First-principles data

compound; symmetry; method; E_f [eV/atom]
monoclinic Y2Sc4C3S3; C2/c; r2SCAN meta-GGA; -1.50